Calculated properties

GaAs (space group F4̄3m, No. 216), P_Ga substitutional defect at a 90° Shockley partial with Ga core, Burgers vector 1/6⟨112⟩, line along ⟨110⟩, glide plane (111), core structure: glide set, with the double-period reconstruction, one defect per 16.0 Å of line by HSE06 on r²SCAN geometries (remark: not checked against measurements; includes the potential of a charged line, which depends on the cell) -> transition level above the bulk valence band (+2/+1, at the core) 0.86 eV, transition level above the bulk valence band (+1/0, at the core) 0.98 eV
GaP (space group F4̄3m, No. 216), Ga-site Ni at the 90° P-core Shockley partial, Burgers vector 1/6⟨112⟩, line along ⟨110⟩, glide plane (111), core structure: glide set, with the double-period reconstruction, one defect per 15.4 Å of line by r2SCAN meta-GGA (remark: not checked against measurements) -> transition level above the bulk valence band (0/-1, in the bulk) 0.47 eV, transition level above the bulk valence band (-1/-2, in the bulk) 1.31 eV
Si (space group Fd-3m), Nb on Si's site at the Lomer edge dislocation, Burgers vector 1/2⟨110⟩, line along ⟨110⟩, glide plane (001), core structure: 5/7 ring, one defect per 15.4 Å of line by r2SCAN meta-GGA (remark: not checked against measurements; the crystal between the cell's cores is strongly sheared) -> transition level above the bulk valence band (+1/0, in the bulk) 0.21 eV, transition level above the bulk valence band (0/-1, in the bulk) 0.39 eV
GaN (space group P6₃mc, No. 186), substitutional F on the N site at a pure-edge threading dislocation (b = a), Burgers vector 1/3⟨11-20⟩, line along [0001], glide plane (1-100), core structure: 5/7 ring, one defect per 10.4 Å of line by r2SCAN meta-GGA (remark: not checked against measurements) -> transition level above the bulk valence band (+2/0, in the bulk) 2.10 eV